Simulation summary

rhombohedral Co3 La1 in R-3m, No. 166 / DFT-r2SCAN / volume scaling exponent of the magnetic moment 0.85 / bulk modulus (K) 88.1 GPa
tetragonal Ca1 Sc1 Y2 in P4/mmm, No. 123 / DFT-r2SCAN / volume scaling exponent of the magnetic moment -0.25 / bulk modulus (K) 34.0 GPa
tetragonal Ga2 Hf2 Ti1 in P4/mbm, No. 127 / DFT-r2SCAN / volume scaling exponent of the magnetic moment 0.83 / bulk modulus (K) 127 GPa
rhombohedral Cr4 Se8 Sn1 in R-3m, No. 166 / DFT-r2SCAN / volume scaling exponent of the magnetic moment 0.23 / bulk modulus (K) 38.9 GPa
Ba2InZrSe5 in Cmc21 / r2SCAN+rVV10 / volume scaling exponent of the magnetic moment 0.53 / bulk modulus (K) 41.4 GPa
NiPtCu in Imm2 / DFT-r2SCAN / volume scaling exponent of the magnetic moment 1.60 / bulk modulus (K) 193 GPa
rhombohedral Fe6 Ga1 in R-3m, No. 166 / DFT-r2SCAN / volume scaling exponent of the magnetic moment 0.56 / bulk modulus (K) 174 GPa
tetragonal Ba1 Co8 P4 in I4/m, No. 87 / DFT-r2SCAN / volume scaling exponent of the magnetic moment 3.80 / bulk modulus (K) 150 GPa
orthorhombic H4 Mg1 Ni4 Pr1 in Pmn2<sub>1</sub>, No. 31 / DFT-r2SCAN (remark: 4f moments left out) / volume scaling exponent of the magnetic moment 2.37 / bulk modulus (K) 117 GPa
monoclinic Al2 Ga1 Sr8 in C2/m, No. 12 / DFT-r2SCAN / volume scaling exponent of the magnetic moment 2.03 / bulk modulus (K) 19.2 GPa
CsCl-type GdAg in Pm-3m, No. 221 / DFT-r2SCAN / volume scaling exponent of the magnetic moment 0.05 / bulk modulus (K) 67.7 GPa
YFe2GeP in I4mm / DFT-r2SCAN / volume scaling exponent of the magnetic moment 0.65 / bulk modulus (K) 125 GPa